DFT results

## one Ta atom on free-standing monolayer 1H-TaS2 with one S vacancy in the upper face
r2SCAN+rVV10 on rev-vdW-DF2 geometries results
remark: this method missed its lab check; noisy, as this method makes the sheet falsely magnetic
maximum binding energy over all sites, relative to the free atom (positive = bound): 6.63 eV
saddle-point energy for permeation relative to the free atom: -4.56 eV
ΔE at the most stable site, relative to an adatom on the defect-free sheet: 0.32 eV
energy of the penetration transition state referenced to the adatom on the pristine sheet: 2.39 eV

## gas-phase conversion of Rh(acac) into RhH(acac)(OH) by oxidative addition of H2O, acac: acetylacetonate
CCSD(T)//ωB97X-D3(BJ) results
remark: the same calculation in ωB97M-V missed its lab check on activation energies; a ground state's spin is unsure; its basis overbinds saddles with such heavy atoms, so the barrier is probably too low
ΔH‡ (298 K, singlet path, vs. separated reactants): -26.2 kJ mol⁻¹